| crystal | system | method | E_mix (reference: SbVSe4 and SbVTe4 sheets of the same type) [meV/atom] |
|---|---|---|---|
| SbVTeSe3 | sheet | SevenNet-0 (machine-learned potential) | -6.417 |